According to PBEsol+DMFT, a Fe substitutional on Mn (Fe_Mn) (next to 1 Ag, 5 Mn and 8 Pd) in AgMn4Pd5 (P4/mmm, #123) (12.5% Fe-doped) (remark: not the ground state) has a largest long-lived d-shell local moment in the paramagnetic state of 4.070 Bohr magnetons and a maximum instantaneous local moment of a d shell of 4.144 Bohr magnetons. According to hybrid DFT (HSE06), an Al substitutional on Sn (Al_Sn) in MgPbS3Sn (P3m1, #156) (site fraction 1/4) has an energy of substitution of -0.29 eV. At the MACE-MPA-0 (machine-learned potential) level, Ag2SeSrTe (P3m1, #156) shows a cell volume per atom of 27.6 Å^3/atom. At the hybrid DFT (HSE06) level, Cd2OSe (I-42d, #122) shows a cell volume per atom of 21.6 Å^3/atom. According to PET-MAD-S 1.6 (machine-learned potential), S3Sc8Se3Sn2 (C2/m, #12) has a cell volume per atom of 20.7 Å^3/atom. At the DFT (PBEsol) level, Al substituting for Ni in KNi2Sb2P2 (Immm) (12.5% Al) shows a density of states N(E) averaged over approximately EF ± 0.4 eV of 0.377 states/eV per atom. According to DFT (PBEsol), a Hf substitutional on Zr (Hf_Zr) (13-fold site) in CoIn2Zr6 (P-62m, #189) (site fraction 1/18) has an energy of substitution of 0.15 eV. According to SOGGA, Al substituting for Hg (site 1 of 2) in Hg3ZnTe4 (Amm2) (1 in 12) has a theoretical energy gap between occupied and unoccupied states of 0.000 eV. According to hybrid DFT (HSE06), the (100) surface of FeIrPt6 (I4/mmm) (7.7 Å film) has a theoretical bandgap of 0.00 eV. According to DFT (PBEsol), a neutral Cs interstitial in CsLaIn2Br6 (R3) (30-atom cell) has a net spin magnetic moment per cell of 1 Bohr magnetons and a maximum spin magnetic moment on a single atom of 0.215 Bohr magnetons. According to DFT (PBEsol), C5Ta2WZr2 (C2/m, #12) (remark: without LO-TO splitting) has a highest Γ-point phonon frequency of 656 cm⁻¹. According to BEEF-vdW, AgCu3 (P4/mmm, #123) (remark: doubtful) has a Fermi velocity averaged over the Fermi surface of 9.337 10⁵ m/s. According to r²SCAN+rVV10, a sheet of AuInTe2 (Pccm, #49) (1 ML) has an electron affinity of 3.84 eV. According to rev-vdW-DF2, a N substitutional on C (N_C) (site 1 of 3) in C5NbZr4 (R-3m, #166) (20% N-doped) has a density of states N(E) averaged over approximately EF ± 0.4 eV of 0.254 states/eV per atom. According to PET-OMAD-S (machine-learned potential), Ca8Mg4Sr (I4/mmm, #139) has a K0 of 20 GPa. At the hybrid DFT (HSE06) level, Sn substituting for Ge (site 1 of 2) in Ge3Te4 (R-3m) (1 in 12) (remark: doubtful: it includes the strain energy of another functional's geometry) shows an energy of substitution of -0.48 eV.